Simulation summary

Crystal; Symmetry; Case; Method; Remark; Result
the reaction Al(CH3)Cl* → Al(CH3)* + Cl* on Cu(111); -; -; RPBE//rev-vdW-DF2; this method puts whole depositions too far uphill; ΔE_rxn (species adsorbed separately) 0.32 eV
zinc-blende boron nitride; -; Fe_B center; DD-RSH-CAM; -; "shortest Fe–N bond length, q = -1 1.83 Å; magnitude of the Fe displacement from its lattice site for defect charge -1 0.00 Å"
w-AlN(0001) capacitor (Au(111) electrodes, shorted, V = 0); -; 8 cation planes thick, fcc Au strained to fit the film, abrupt single-domain model; self-consistent HSE06 on r2SCAN+rVV10 geometries; "the same calculation in HSE06 missed its lab check; the electrode is strained by up to 6.6%; a hybrid is unreliable in the metal"; "Φn (P pointing away from the interface) 4.61 eV; electron barrier Φe at the interface with positive bound polarization charge 3.18 eV; EF − EV at the interface that the polarisation points away from 1.03 eV; hole barrier height for polarization directed toward the interface 2.46 eV"
H-decorated P_Si near the (001) Si–SiO2 interface; -; 3.7 Å into the Si from interface 1; r2SCAN; "one site in one model; not checked against measurements"; energy change on passivation, with atoms exchanged with H2 molecules and the Fermi level at the centre of the silicon band gap (negative if energy is released) 0.79 eV
reaction of [Ge(OH)5]⁻ with H4SiO4 in water to give [Ge(H3SiO4)(OH)4]⁻ and H2O; -; ligand, in any protonation state: silicate; DLPNO-CCSD(T)/CBS//B3LYP-D4 plus ωB97M-V/SMD solvation with no outer waters; not checked against measurements, and ωB97M-V/SMD's mean absolute error on binding constants is 8.1 log units; log_10 K (25 °C) 2.8
3C-silicon carbide; #216; Ba_Si center, charge +2, 4 unpaired electrons, no free-carrier scattering; PBEsol (partly with r2SCAN force constants) + T-matrix and Boltzmann transport; "the same calculation in r2SCAN missed its lab check on dopants that give free carriers; the defect's scattering is probably a little low; leaves out scattering by the defect's spin or reorientation; may not be converged in the phonon mesh"; "critical defect density nc for a 10% loss of lattice thermal conductivity (LTC) at 300 K 2.4e+18 per cm³; critical defect density nc for a 50% loss of lattice thermal conductivity (LTC) at 300 K 3.7e+19 per cm³"
a-In–Ga–Zn–O with cation ratio In:Ga:Zn = 4:2:3; -; "O atom (bonded to 2 In, 1 Ga and 1 Zn; 2.83 Å from the defect) at an O vacancy holding two H (charge 0; as two H on metals; the missing O was bonded to 3 In; nearest metals In at 2.0 Å, In at 2.2 Å, In at 2.3 Å, Ga at 3.0 Å and Zn at 3.1 Å)"; r2SCAN; "not checked against measurements; a learned potential made the glass; with the core hole its sign may differ"; "initial-state O 1s core-level shift (CLS) from the mean O binding energy in the defect-free film -0.13 eV; ΔEB(O 1s, initial state) with respect to the same site in the defect-free cell -0.02 eV"
amorphous MoO3 with an OH density of 4.1 nm⁻², as a model of native Mo oxide; -; reaction Ru(dmbd)(CO)3 → Ru(dmbd)(CO)2* + CO (Ru(dmbd)(CO)3 = tricarbonyl(2,3-dimethylbutadiene)ruthenium), 1.46 nm² cell; HSE06-D3(BJ)//r2SCAN+rVV10; "r2SCAN+rVV10 missed its lab check on barriers; an approximate top, which may be no true saddle; an electron probably moves on adsorption; its electronic state is in doubt; one patch of a glass that a learned potential made"; ETS − EIS, with the adsorbed state as initial state (IS) 1.13 eV
the reaction CHNH2* → NH2* + CH* on Co(0001); -; -; harmonic transition-state theory on r2SCAN+rVV10//rev-vdW-DF2; the same calculation in rev-vdW-DF2 missed its lab check on barriers; "log10(kf/s⁻¹) at 200 °C 3.1; log10(kf/s⁻¹) at 300 °C 4.9; log10(kf/s⁻¹) at 400 °C 6.2; log10(k_rev/s⁻¹) at 300 °C, per site at unit coverages 1.2"
w-Al0.67Sc0.33N(0001) capacitor (Al(111) electrodes, shorted, V = 0); -; 8 cation planes thick, ordered alloy with zigzag chains of the rarer cation, fcc Al strained to fit the film, abrupt single-domain model, with 1/3 O added for each outermost cation at its top interface, polarized away from the top interface; PBEsol on r2SCAN+rVV10 geometries; "not checked against measurements; an electrode reconstructed; an electrode reconstructed in the reference capacitor"; top-interface n-type SBH change from its stoichiometric value 0.80 eV
F on O's site in amorphous In-Ga-Zn oxide (In:Ga:Zn = 5:1:6); -; at an O site originally bonded to In at 2.14 Å, In at 2.20 Å, In at 2.21 Å, Fermi level at the conduction band minimum, against ½F2 and ½O2; DD-PBE0; "a learned potential made the glass; not checked against measurements; one site in one model"; E^f (q = +1) -1.38 eV
elementary step SiHN(CH3)2* → N(CH3)2* + SiH* on CoSi(100) with mixed Co/Si termination; -; -; r2SCAN+rVV10//rev-vdW-DF2; "not checked against measurements; the slab's lower magnetic state isn't used"; ΔE_rxn (species adsorbed separately) 0.33 eV
the gas-phase ligand exchange Co(CH2CHCH2)(CO)3 + AlCl3 → CoCl(CO)3 + Al(CH2CHCH2)Cl2; -; -; PW6B95-D3(BJ)//ωB97X-D3(BJ); not checked against measurements; ΔH_rxn at 298 K 57.4 kJ/mol
gas-phase reaction HN(CH3)2 + cyclo[OSiH2OSiH2OSiH2] → CH3N(CH3)SiH2OSiH2OSiH2OH; -; "second reactant: a molecular model of a siloxane ring of three Si; surface modeled: silica"; ωB97X-D3(BJ); -; "first reactant's reacting H–N bond length 1.01 Å; first-reactant Mayer bond order for the H–N bond that undergoes reaction 0.98; r(Si-O) for the reacting bond of reactant 2 1.64 Å; Si–O Mayer bond order in the second reactant (reacting bond) 1.11; second reactant's Hirshfeld charge on the reaction-site silicon atom 0.51 e"
cleavage of the Ge–H bond in the germanium cluster model Ge(GeH3)2F–H by HF in aqueous solution; -; 3 further explicit waters, etchant at 1 mol/L, associative path; PBE0-D3(BJ)/SMD//B3LYP-D4; "this method missed its lab check; the change with temperature is unreliable; ωB97M-V's barriers for Ge and SiGe are far above those from measured etch rates"; base-10 logarithm of the per-bond Eyring rate in s⁻¹ at 80 °C and an etchant concentration of 1 mol L⁻¹ -5.4
Nb(NH2)3⁺ + NH2 dissociation channel of isolated Nb(NH2)4⁺; -; -; ωB97M-V//ωB97X-D3(BJ); not checked against measurements; dissociation energy (T = 0 K) 4.05 eV
CH3C(O)2CHC(CH3)O* → CH3C(O)2CHC(CH2)O* + H* on Mo(110); -; -; optB88-vdW//rev-vdW-DF2; the same calculation in rev-vdW-DF2 missed its lab check; forward activation barrier from the adsorbed reactant 0.49 eV
SiICH3* → CH3* + SiI* on the Si-terminated TiSi(210) surface (b < c < a); -; -; rev-vdW-DF2; this method missed its lab check; forward activation barrier from the adsorbed reactant 1.19 eV
hydroxylated monoclinic HfO2(-111), with 2.3 terminal OH and 2.3 bridging OH per nm²; -; band of the O-H stretch of OH bonded to two Hf (one mode per cell) at the reacting site after the step OH* + CF3COOH → O2CCF3* + H2O, 1.3 nm² cell; r2SCAN+rVV10; "such values missed their lab check in r2SCAN+rVV10; the product may have lower forms"; "harmonic frequency ω 3796 cm-1; Morse-corrected vibrational frequency 3609 cm-1; harmonic frequency with H replaced by D 2764 cm-1"
scission of the Si-N bond of Si(NHSiH3)(NH2)2-NH2 (a Si3N4 model cluster) by HF2⁻ in aqueous solution; -; 3 further explicit waters, etchant at 1 mol/L, an alternative to the lowest path found, associative path; ωB97M-V/C-PCM//B3LYP-D4; "this method missed its lab check; ωB97M-V's Si-N barriers are far below those from measured etch rates"; activation free energy at 25 °C (largest rise from the reactants or any earlier minimum) 54.1 kJ/mol
a-In–Ga–Zn–O with cation ratio In:Ga:Zn = 10:1:1; -; O atom (neighbours In at 2.04 Å (which has 5 O), In at 2.07 Å (6 O), In at 2.14 Å (6 O), In at 2.45 Å (7 O)), defect-free, quenched sample 4, rearranged to a lower form, 1 eV broadening, energy scale calibrated to ZnO's measured peak; r2SCAN with half a core hole; "such values missed their lab check; a learned potential made the glass"; "photon energy at which the O K-edge absorption cross section first reaches 0.25 Mb 531.58 eV; centroid energy of the O K-edge absorption spectrum between 528 and 548 eV 538.81 eV; 1st peak energy in O K-XANES (of 3 peaks) 533.6 eV; energy of the 2nd of 3 maxima in the oxygen K-edge X-ray absorption spectrum 538.4 eV; O K-edge XAS peak energy E_peak (3rd of 3) 546.1 eV"
amorphous SiO2 with 4.1 OH per 100 Å² of surface; -; SnCl4 adsorbed, 1.45 nm² cell, gas at 10 Pa; transition-state theory on HSE06-D3(BJ)//r2SCAN+rVV10; "not checked against measurements; one patch of a glass that a learned potential made; the slab has a lower form"; log10 of the equilibrium fractional coverage by the intact molecule at 250 °C, ignoring reactions -5.1
ZnInGaO4; R3m; B on Zn's site, ordered model, charge +1, no free-carrier scattering, 1e20 defects/cm³; PBEsol (partly with r2SCAN force constants) + T-matrix and Boltzmann transport; "the same calculation in r2SCAN missed its lab check on dopants that give free carriers; the defect's scattering is probably a little low; the real, disordered material conducts heat much less well"; "mean phonon relaxation rate due to defect scattering at 0.5 THz 0.030 ns⁻¹; mean phonon relaxation rate due to defect scattering at 1 THz 0.57 ns⁻¹; mean phonon relaxation rate due to defect scattering at 1.5 THz 4.3 ns⁻¹; mean phonon relaxation rate due to defect scattering at 2 THz 45 ns⁻¹; mean phonon relaxation rate due to defect scattering at 3 THz 67 ns⁻¹; mean phonon relaxation rate due to defect scattering at 4 THz 100 ns⁻¹"
the gas-phase ligand exchange IrCl3 + Zn(C2H5)2 → Ir(C2H5)Cl2 + Zn(C2H5)Cl; -; -; transition-state theory with Eckart tunneling on PW6B95-D3(BJ)//ωB97X-D3(BJ); "not checked against measurements; overstated, as the saddle lies below the reactants; strong spin-orbit coupling is left out"; "log₁₀[k∞(100 °C)/(cm³ molec⁻¹ s⁻¹)] -9.6; log₁₀[k∞(200 °C)/(cm³ molec⁻¹ s⁻¹)] -9.9; log₁₀[k∞(300 °C)/(cm³ molec⁻¹ s⁻¹)] -10.7; log₁₀[k∞(400 °C)/(cm³ molec⁻¹ s⁻¹)] -11.4"